First-principles data

| crystal | space group | system | method | remark | result | lab value |
|---|---|---|---|---|---|---|
| ZrNiAl-type GdPdAl | - | (10-10) facet, 6.2 Å thick film | DFT-PBEsol | - | mean distance to the nearest neighbour 2.684 Å; distance between the film's outermost nuclei 4.838 Å; shortest distance between two atoms 2.586 Å | - |
| CdO | Fm-3m | Te substituting for Cd, 6.25% Te | OFR2 | - | density of states within about 0.4 eV of the Fermi level 0.070 states/eV per atom | - |
| Ti3SiO8 | P2/m, no. 10 | neutral Ti_{Si}, 48-site supercell | DFT-HSE06 | - | computed widest gap near the Fermi level 3.205 eV; computed gap between filled and empty levels 3.205 eV | - |
| MgLa2Sn8 | Cmmm, no. 65 | Ge_{Sn} (site 2 of 3), on 1 of 24 sublattice sites | DFT-PBEsol | - | substitution energy 0.29 eV | - |
| Cs2Rb2HgBi2 | R-3m, no. 166 | Sn_{Bi}, on 1 of 8 sublattice sites | DFT-r2SCAN | - | substitution energy 1.22 eV | - |
| CaAuIn | Pnma, no. 62 | (100) facet, 7.3 Å thick film | r2SCAN+D4 | - | computed band gap 0.00 eV | - |
| RbZn2BO3Br2 | R32, no. 155 | S_{Br}, on 1 of 8 sublattice sites | MACE-MPA-0 (machine-learned potential) | - | substitution energy 2.56 eV | - |
| Sn5Se4 | P21/c | (010) surface, 11.4 Å film | DFT (LDA) | - | electron affinity 4.28 eV | - |
| NpAl2 | Fd-3m, no. 227 | neutral N_{i}, Np-rich case, periodic cell with 24 atoms | MACE-MPA-0 (machine-learned potential) | - | defect formation energy -1.35 eV | - |
| Sb6SeTe8 | C2/m, no. 12 | 2D sheet, 2L | HISS | - | mean electron mass 0.11 m_e | - |
| Ba2MgSeO6 | Fm-3m, no. 225 | (110) facet, 11.2 Å thick film | SOGGA | - | ionization energy 5.25 eV | - |
| IrFe3Ru5 | Imm2 | - | DFT-PBEsol | - | energy of formation 0.08 eV/atom | - |
| Ba4MgIn | P4/mmm, no. 123 | (110) facet, 9.0 Å thick film | DFT-HSE06 | - | work function 2.60 eV | - |
| FeAl2 | P4/mmm | Cu substituting for Fe, 1 in 8 | MACE-MPA-0 (machine-learned potential) | - | substitution energy 0.57 eV | - |
| ScTi3Co2Ni6 | Cm, no. 8 | - | DFT-r2SCAN | doubtful: a missing or small moment may come from starting with too little spin, or none | density of states within about 0.4 eV of the Fermi level 1.042 states/eV per atom | - |
| ScTaRuFe | F-43m | (110) surface, 8.7 Å film | DFT-r2SCAN | - | density of states within about 0.2 eV of the Fermi level 0.748 states/eV per atom | - |
| Rh3Co7 | Amm2, no. 38 | (110) facet, 7.8 Å thick film | DFT-r2SCAN | - | surface energy 2.33 J/m2 | - |
| RhCu4Al5 | - | (110)-cut slab, thickness ≈ 9 Å, indexed as {310} in the underlying cubic cell, Ag substituted for the outermost Cu | HSEsol | - | work function 4.16 eV | - |
| α-NiMoO4 | - | Mn_{Ni} (site 1 of 2), on 1 of 4 sublattice sites | DFT (LDA) | - | net spin moment of the cell 7 μB; largest spin moment on one atom 1.740 μB | - |
| CoPt | P4/nmm, no. 129 | (110) facet, 7.6 Å thick film | HSE12s | - | computed band gap 0.00 eV | bulk CoPt (phase not stated): band gap 0 eV (metallic, no gap) |
| WAl4 | Cm | Sb substituting for W (11-fold site), 1 in 6 | DFT-r2SCAN | - | lattice constant a 5.334 Å; lattice constant b 17.79 Å; lattice constant c 5.261 Å; mean distance from the doped site to its 11 nearest neighbours 2.952 Å; change in volume per atom 3.358 % | - |
| AlSe | Cm, no. 8 | - | r2SCAN+D3(BJ) | - | bulk modulus 31 GPa | - |
| Pb4SnS5 | C2/m, no. 12 | neutral Cu_{i}, relative to the pure elements, supercell of 30 atoms | PET-OMAD-S (machine-learned potential) | doubtful: it includes the strain energy of another functional's geometry | defect formation energy 0.84 eV | - |
| YPd6Cu6 | C2/m, no. 12 | Au_{Pd} (site 3 of 3), on 1 of 12 sublattice sites | DFT-r2SCAN | - | density of states within about 0.4 eV of the Fermi level 0.318 states/eV per atom | - |